{"formula": "4H-SiC", "case": "(Si_C–C_i) defect complex, 4H structure, charge state 0, defect point group C1", "xc": "RPBE at r2SCAN's lattice", "bond length C-C (at the defect) [Å]": 1.479}